{"compound": "MgAuPd2", "space_group": "P4/mmm", "method": "hybrid DFT (HSE06)", "calculated Eg [eV]": 0.0}